DFT-HSE06 predicts that RbTlI₂O₆ (space group R3m, No. 160) has a computed energy band gap of 3.90 eV.
DFT-r2SCAN predicts that WTi₂B₆ (space group R3̄m, No. 166) has an E_f of -0.83 eV atom⁻¹.